Calculated properties

1. calcium tin nitride CaSnN2 in I-42d, #122, C_N, 1 in 16: MACE-MPA-0+D3(BJ) (machine-learned potential) substitution energy E_sub 2.38 eV
2. Cd4ZnS4Te in R3m, #160, Al_Cd (site 4 of 4), 1 in 16: DFT (r2SCAN) substitution energy E_sub 0.11 eV
3. scandium tin oxide Sc3SnO in C2/m, #12, Mn_Sn, 1 in 6: DFT (PBEsol) substitution energy E_sub 1.31 eV
4. In3Al2N3P2 in Cm, #8, Zn_In (site 2 of 3), 1 in 9: WC (remark: doubtful: it includes the strain energy of another functional's geometry) substitution energy E_sub 0.00 eV
5. Sc2TiRu3Si3 in Cm, As substituting for Si (next to 3 Ru, 4 Sc and 2 Ti), 1 in 9: DFT (PBEsol) (remark: doubtful: it relaxed to a cell whose proportions differ from the given one's by over 8%) substitution energy E_sub -0.29 eV
6. LaPdGaAl intermetallic in R3m, #160, Tl_Ga, 1 in 8: DFT (r2SCAN) substitution energy E_sub 0.92 eV
7. SnSi2N4 in Pm, Cr substituting for Si (site 3 of 4), 1 in 8: PET-OMat-S (machine-learned potential) substitution energy E_sub 2.78 eV
8. KPbF2Br in C2/c, No. 15, rubidium on the potassium site, 1 in 6: DFT (r2SCAN) substitution energy E_sub 0.09 eV
9. yttrium scandium aluminum oxide Y2ScAlO6 in R-3, #148, Pb_Sc, 1 in 4: r2SCAN+rVV10 (remark: doubtful: it includes the strain energy of another functional's geometry) substitution energy E_sub 9.13 eV
10. Rh3Ga5 intermetallic in P-1, #2, Ge_Ga (site 3 of 5), 1 in 20: MACE-MPA-0 (machine-learned potential) substitution energy E_sub 0.33 eV
11. Sr3Pt4Ga7 intermetallic in P-1, #2, Zn_Pt (5-fold site), 1 in 8: hybrid DFT (HSE06) substitution energy E_sub 1.85 eV
12. MgCu2SiS4 in I-42m, #121, Sb_Si, 1 in 4: DFT (PBEsol) substitution energy E_sub 2.52 eV
13. Al4P2AsSb in Amm2, #38, Se_As, 1 in 6: r2SCAN+rVV10 (remark: doubtful) substitution energy E_sub 0.35 eV
14. InGa3Se3S, Si substituting for Ga (next to 1 In, 1 S and 2 Se) in a sheet, 1 in 12: hybrid DFT (HSE06) (remark: doubtful) substitution energy E_sub 2.26 eV
15. lanthanum cobalt carbide LaCoC2 in Amm2, #38, Rh_Co, 1 in 8: PET-OMat-S (machine-learned potential) substitution energy E_sub -0.17 eV
16. ScVFe4 intermetallic in F-43m, #216, Lu_Sc, 1 in 4: DFT (PBEsol) (remark: doubtful) substitution energy E_sub 0.47 eV
17. yttrium rhodium silicide Y2RhSi3 in P6_3/mmc, #194, Ca_Y (next to 12 Si), 1 in 8: PET-MAD-S 1.6 (machine-learned potential) substitution energy E_sub 0.96 eV
18. Pd2Si in P31m, As substituting for Pd (4-fold site), 1 in 18: r2SCAN+SOC substitution energy E_sub 3.31 eV
19. Zn2SiO4 phase II, W_Si, 1 in 4: hybrid DFT (HSE06) (remark: doubtful: it includes the strain energy of another functional's geometry) substitution energy E_sub 5.80 eV
20. Pt3Ni3Ge2Si4 in Pmm2, Al substituting for Si (site 3 of 4), 1 in 16: DFT (PBEsol) substitution energy E_sub -0.52 eV
21. Zn2SbNi3O8 in R-3m, #166, Au_Zn, 1 in 4: r2SCAN+rVV10 (remark: not the ground state; doubtful: it includes the strain energy of another functional's geometry) substitution energy E_sub 4.88 eV
22. titanium sulfide TiS in P-6m2, #187, I_S, 1 in 27: DFT (PBEsol) substitution energy E_sub 3.64 eV
23. In4Al3As7 in Imm2, Te substituting for As (next to 3 Al and 1 In), 1 in 14: DFT (r2SCAN) (remark: doubtful) substitution energy E_sub 1.09 eV
24. MnPd9Ag2 intermetallic in P4/mmm, #123, Cu_Pd (site 1 of 4), 1 in 18: PET-OMat-S (machine-learned potential) substitution energy E_sub -0.06 eV
25. 6R-TaSe2 in R3m, La substituting for Ta (site 1 of 2), 1 in 8: DFT-LDA substitution energy E_sub 0.19 eV
26. copper bismuth phosphide Cu4BiP10 in R3m, #160, Ge_Bi, 1 in 4: hybrid DFT (HSE06) substitution energy E_sub -0.38 eV
27. LaScZn2 intermetallic in P4/mmm, #123, Y_La, 1 in 8: DFT (PBEsol) substitution energy E_sub -0.10 eV
28. TiCr2 intermetallic in Fd-3m, #227, Si_Ti, 1 in 8: optB88-vdW (remark: doubtful: it includes the strain energy of another functional's geometry) substitution energy E_sub 0.38 eV
29. In4Al3P6Sb in P1, #1, Ge_P (site 1 of 6), 1 in 12: DFT-LDA (remark: doubtful: it includes the strain energy of another functional's geometry) substitution energy E_sub 1.57 eV
30. barium titanium oxide BaTiO3 in Amm2, #38, Cr_Ti, 1 in 8: DFT (PBEsol) substitution energy E_sub 4.24 eV
31. Ti2W7 intermetallic in P-3m1, #164, vanadium atom occupying a W lattice site (next to 4 Ti and 10 W), 1 in 28: DFT (r2SCAN) substitution energy E_sub 0.21 eV
32. BaPd2P2 in Cmme, Co substituting for Pd (4-fold site), 1 in 12: PET-OMat-S (machine-learned potential) substitution energy E_sub 0.40 eV